Simulation summary

| Formula | Space group | Case | Functional | Result |
|---|---|---|---|---|
| rhombohedral Na5AuSb2 | R-3m, no. 166 | Sb-121 Mossbauer data | r2SCAN+rVV10 | δ(Sb) relative to InSb 1.10 mm/s; Sb quadrupole coupling constant -5.49 mm/s; antimony electric field gradient (V_zz) 12.5 ×10²¹ V/m²; antimony electric field gradient (EFG) asymmetry parameter 0.00 |
| trigonal EuMg2Bi2 | P-3m1, no. 164 | - | r2SCAN+rVV10 | compression modulus 40 GPa |
| orthorhombic Sc6Mg5Zn | Cmmm, no. 65 | - | r²SCAN | average partial charge on scandium by Bader partitioning 1.03 e; average partial charge on zinc by Bader partitioning -2.45 e |
| GeVSe3 | P-1 | - | r2SCAN+rVV10 | CBM effective mass 6.00 m_0 |
| tetragonal C4H6HgN8 | I41/a, no. 88 | - | r2SCAN+rVV10 | electron effective mass in the ab plane 0.72 m_0; m_e* along c 1.1 m_0 |
| orthorhombic SrLaAgS3 | Pnma, no. 62 | - | r2SCAN+rVV10 | mean Bader basin volume V_Bader of Ag 19.5 Å³; mean Bader basin volume V_Bader of Sr 19.2 Å³; mean Bader basin volume V_Bader of La 20.7 Å³; mean Bader basin volume V_Bader of S 29.3 Å³ |
| LaTeS | P4/nmm | - | r2SCAN+rVV10 | bulk resistivity times mean free path along the axis where the product is largest 158 ×10⁻¹⁶ Ω m² |
| monoclinic La6As3SeS2 | C2/m, no. 12 | - | r2SCAN+rVV10 | L* value 56; a* -10; b* value -6; CIELAB chroma 11 |